DFT results

crystal	symmetry	case	method	remark	result
Zn$_2$Ge$_2$AsP$_3$	C2	-	DFT (PBE)	doubtful	average electronic part of the relative permittivity 13.29; polarization-averaged long-wavelength refractive index 3.645
niobium molybdenum nitride NbMoN$_2$	P$\bar{6}$m2	-	DFT (PBE)	doubtful: it includes the strain energy of another functional's geometry	E$_{form}$ -0.7 eV per atom
γ-KNO$_3$	-	$\mathrm{Sr_{K}}$, 1 out of 7	r2SCAN meta-GGA	doubtful	energy of substitution -1.2 eV
tungsten molybdenum carbide WMoC	P2$_1$2$_1$2	$\mathrm{P_{C}}$ (next to 2 Mo and 4 W), 25% P-doped	DFT (PBEsol)	doubtful: the average over energy may be far from the value at the Fermi level itself, and can even change the other way	D(E) averaged from about 0.4 eV below to about 0.4 eV above E$_F$ 0.561 states/eV per atom